First-principles data

isolated system of one neutral manganese atom and one neutral hafnium atom, lowest state found, E(AB) − E(A) − E(B) by scalar-relativistic CCSD(T) (remark: not checked against measurements; lacks spin-orbit coupling, which matters here) -> pair potential V(r) at r = 1 Å 119.5 eV, pair potential V(r) at r = 1.1 Å 70.20 eV, pair potential V(r) at r = 1.2 Å 40.88 eV, pair potential V(r) at r = 2 Å 0.216 eV
isolated system of one neutral helium atom and one neutral chlorine atom, lowest state found, E(AB) − E(A) − E(B) by scalar-relativistic MP2 (remark: not checked against measurements) -> pair potential V(r) at r = 0.6 Å 67.55 eV, pair potential V(r) at r = 0.7 Å 39.89 eV, pair potential V(r) at r = 0.8 Å 25.14 eV, pair potential V(r) at r = 0.9 Å 17.15 eV, pair potential V(r) at r = 1 Å 12.11 eV, pair potential V(r) at r = 1.1 Å 8.632 eV
isolated system of one neutral neon atom and one neutral manganese atom, lowest state found, E(AB) − E(A) − E(B) by scalar-relativistic Hartree-Fock (remark: not checked against measurements) -> pair potential V(r) at r = 2.6 Å 0.355 eV, pair potential V(r) at r = 2.8 Å 0.236 eV, pair potential V(r) at r = 3 Å 0.156 eV, pair potential V(r) at r = 3.25 Å 0.091 eV
isolated system of one neutral indium atom and one neutral rhenium atom, lowest state found, E(AB) − E(A) − E(B) by scalar-relativistic r²SCAN (remark: not checked against measurements; lacks spin-orbit coupling, which matters here) -> pair potential V(r) at r = 1.8 Å 8.616 eV, pair potential V(r) at r = 2 Å 2.439 eV, pair potential V(r) at r = 2.2 Å -0.099 eV, pair potential V(r) at r = 2.4 Å -0.998 eV
isolated system of one neutral niobium atom and one neutral rhodium atom, lowest state found, E(AB) − E(A) − E(B) by scalar-relativistic PBE0 (remark: not checked against measurements) -> pair potential V(r) at r = 0.7 Å 897.0 eV, pair potential V(r) at r = 0.8 Å 527.4 eV, pair potential V(r) at r = 0.9 Å 307.7 eV, pair potential V(r) at r = 1 Å 181.7 eV, pair potential V(r) at r = 1.1 Å 108.5 eV, pair potential V(r) at r = 1.2 Å 64.16 eV
isolated system of one neutral scandium atom and one neutral tantalum atom, lowest state found, E(AB) − E(A) − E(B) by scalar-relativistic PBE0 (remark: not checked against measurements) -> pair potential V(r) at r = 0.3 Å 8666.4 eV, pair potential V(r) at r = 0.35 Å 5776.3 eV, pair potential V(r) at r = 0.4 Å 3951.5 eV, pair potential V(r) at r = 0.45 Å 2754.3 eV, pair potential V(r) at r = 0.5 Å 1968.0 eV, pair potential V(r) at r = 0.6 Å 1076.4 eV
isolated system of one neutral fluorine atom and one neutral aluminum atom, lowest state found, E(AB) − E(A) − E(B) by scalar-relativistic r²SCAN (remark: not checked against measurements) -> pair potential V(r) at r = 1.4 Å -5.418 eV
an isolated pair of neutral O and Tl atoms, lowest electronic state found, relative to the separate atoms by scalar-relativistic Hartree-Fock (remark: not checked against measurements) -> pair potential V(r) at r = 0.2 Å 10153.5 eV, pair potential V(r) at r = 0.25 Å 6312.3 eV, pair potential V(r) at r = 0.3 Å 4082.3 eV, pair potential V(r) at r = 0.35 Å 2748.4 eV, pair potential V(r) at r = 0.4 Å 1925.0 eV, pair potential V(r) at r = 0.45 Å 1387.4 eV
an isolated pair of neutral Kr and Re atoms, lowest electronic state found, relative to the separate atoms by scalar-relativistic ωB97M-V (remark: not checked against measurements) -> pair potential V(r) at r = 0.8 Å 568.0 eV, pair potential V(r) at r = 0.9 Å 354.3 eV, pair potential V(r) at r = 1 Å 225.6 eV
an isolated pair of neutral B and Re atoms, lowest electronic state found, relative to the separate atoms by scalar-relativistic CCSD(T) (remark: not checked against measurements; lacks spin-orbit coupling, which matters here) -> pair potential V(r) at r = 1.3 Å 6.148 eV, pair potential V(r) at r = 1.4 Å 2.086 eV, pair potential V(r) at r = 1.5 Å -0.349 eV, pair potential V(r) at r = 1.6 Å -1.704 eV
isolated system of one neutral scandium atom and one neutral cesium atom, lowest state found, E(AB) − E(A) − E(B) by scalar-relativistic PBE0 (remark: not checked against measurements) -> pair potential V(r) at r = 0.25 Å 11578.9 eV, pair potential V(r) at r = 0.3 Å 7452.3 eV, pair potential V(r) at r = 0.35 Å 5036.9 eV, pair potential V(r) at r = 0.4 Å 3551.1 eV, pair potential V(r) at r = 0.45 Å 2592.0 eV, pair potential V(r) at r = 0.5 Å 1922.3 eV
an isolated pair of neutral B and Rh atoms, lowest electronic state found, relative to the separate atoms by scalar-relativistic PBE0 (remark: not checked against measurements) -> pair potential V(r) at r = 0.4 Å 884.6 eV, pair potential V(r) at r = 0.45 Å 637.9 eV, pair potential V(r) at r = 0.5 Å 471.8 eV, pair potential V(r) at r = 0.6 Å 270.5 eV, pair potential V(r) at r = 0.7 Å 157.8 eV, pair potential V(r) at r = 0.8 Å 89.85 eV
isolated system of one neutral antimony atom and one neutral lutetium atom, lowest state found, E(AB) − E(A) − E(B) by scalar-relativistic r²SCAN (remark: not checked against measurements) -> pair potential V(r) at r = 0.4 Å 8019.2 eV, pair potential V(r) at r = 0.45 Å 5510.6 eV, pair potential V(r) at r = 0.5 Å 3897.4 eV, pair potential V(r) at r = 0.6 Å 2106.6 eV, pair potential V(r) at r = 0.7 Å 1203.8 eV, pair potential V(r) at r = 0.8 Å 707.4 eV
isolated system of one neutral palladium atom and one neutral silver atom, lowest state found, E(AB) − E(A) − E(B) by scalar-relativistic r²SCAN (remark: not checked against measurements) -> pair potential V(r) at r = 1.4 Å 39.52 eV, pair potential V(r) at r = 1.5 Å 25.03 eV, pair potential V(r) at r = 1.6 Å 15.47 eV, pair potential V(r) at r = 1.8 Å 5.163 eV, pair potential V(r) at r = 2 Å 0.871 eV, pair potential V(r) at r = 2.2 Å -0.845 eV
isolated system of one neutral fluorine atom and one neutral iodine atom, lowest state found, E(AB) − E(A) − E(B) by scalar-relativistic LDA (remark: not checked against measurements) -> pair potential V(r) at r = 1.8 Å -4.120 eV
an isolated pair of neutral K and Mn atoms, lowest electronic state found, relative to the separate atoms by scalar-relativistic LDA (remark: not checked against measurements) -> pair potential V(r) at r = 3 Å -0.551 eV, pair potential V(r) at r = 3.25 Å -0.627 eV
isolated system of one neutral selenium atom and one neutral tantalum atom, lowest state found, E(AB) − E(A) − E(B) by scalar-relativistic LDA (remark: not checked against measurements; lacks spin-orbit coupling, which matters here) -> pair potential V(r) at r = 1.6 Å 7.366 eV, pair potential V(r) at r = 1.8 Å -1.935 eV, pair potential V(r) at r = 2 Å -5.489 eV
isolated system of two neutral neon atoms, lowest state found, E(AB) − E(A) − E(B) by scalar-relativistic r²SCAN (remark: this method missed its lab check on noble gases' repulsion below 80 eV) -> pair potential V(r) at r = 2.4 Å 0.029 eV, pair potential V(r) at r = 2.6 Å 0.002 eV
isolated system of one neutral copper atom and one neutral palladium atom, lowest state found, E(AB) − E(A) − E(B) by scalar-relativistic LDA (remark: not checked against measurements) -> pair potential V(r) at r = 1.3 Å 30.58 eV, pair potential V(r) at r = 1.4 Å 17.97 eV, pair potential V(r) at r = 1.5 Å 9.987 eV, pair potential V(r) at r = 1.6 Å 4.952 eV, pair potential V(r) at r = 1.8 Å -0.131 eV, pair potential V(r) at r = 2 Å -1.926 eV
isolated system of one neutral bromine atom and one neutral palladium atom, lowest state found, E(AB) − E(A) − E(B) by scalar-relativistic CCSD(T) (remark: not checked against measurements; less sure, as one determinant describes the pair poorly) -> pair potential V(r) at r = 0.5 Å 2362.5 eV
isolated system of one neutral tin atom and one neutral iridium atom, lowest state found, E(AB) − E(A) − E(B) by scalar-relativistic r²SCAN (remark: not checked against measurements; lacks spin-orbit coupling, which matters here) -> pair potential V(r) at r = 1.8 Å 4.835 eV, pair potential V(r) at r = 2 Å -1.406 eV, pair potential V(r) at r = 2.2 Å -3.624 eV
an isolated pair of neutral Mn and Tl atoms, lowest electronic state found, relative to the separate atoms by scalar-relativistic r²SCAN (remark: not checked against measurements; lacks spin-orbit coupling, which matters here) -> pair potential V(r) at r = 1 Å 182.2 eV, pair potential V(r) at r = 1.1 Å 120.1 eV, pair potential V(r) at r = 1.2 Å 80.26 eV, pair potential V(r) at r = 1.3 Å 53.97 eV, pair potential V(r) at r = 1.4 Å 36.26 eV, pair potential V(r) at r = 1.5 Å 24.05 eV
isolated system of one neutral tellurium atom and one neutral cesium atom, lowest state found, E(AB) − E(A) − E(B) by scalar-relativistic LDA (remark: not checked against measurements) -> pair potential V(r) at r = 1.4 Å 75.91 eV, pair potential V(r) at r = 1.5 Å 53.21 eV, pair potential V(r) at r = 1.6 Å 37.05 eV, pair potential V(r) at r = 1.8 Å 17.69 eV, pair potential V(r) at r = 2 Å 7.760 eV, pair potential V(r) at r = 2.2 Å 2.454 eV
an isolated pair of neutral Cu and Ag atoms, lowest electronic state found, relative to the separate atoms by scalar-relativistic PBE0 (remark: not checked against measurements) -> pair potential V(r) at r = 2.2 Å -1.529 eV